crystal & case & functional & remark & desorption energy of the volatile etch product [eV] \\
\hline
fluorinated wurtzite ZnO (10$\bar{1}$0) surface with an F coverage of 11.9 nm⁻² & reaction Zn(hfac)* + F* → Zn vacancy + ZnF(hfac)(g) at a top Zn atom (originally bonded to 4 F and 1 O), 1.34 nm² supercell & rev-vdW-DF2//r2SCAN+rVV10 & not checked against measurements; the surface is metastable, as it has a lower form & 1.85 \\
MgCl$_2$(10$\bar{1}$4) & reaction MgI2* → Mg vacancy + MgI2(g) at a top Mg atom (originally bonded to 5 Cl), 1.56 nm² supercell & RPBE//r2SCAN+rVV10 & not checked against measurements & 1.30 \\
fluorinated α-Al$_2$O$_3$(0001) with 15.3×10¹⁴ F/cm² & reaction Al(dmae)2* + F* → Al vacancy + AlF(dmae)2(g) (dmae = 2-dimethylaminoethoxide) at a top Al atom (originally bonded to 3 O and 3 F), 1.37 nm² supercell & rev-vdW-DF2//r2SCAN+rVV10 & not checked against measurements; a state may be metastable & 2.53 \\
amorphous AlF$_3$ & reaction Al* + 3 F* → Al vacancy + AlF3(g) at a top Al atom (originally bonded to 5 F), 1.39 nm² supercell & r2SCAN+rVV10 & not checked against measurements; one site of one small amorphous model & 4.39 \\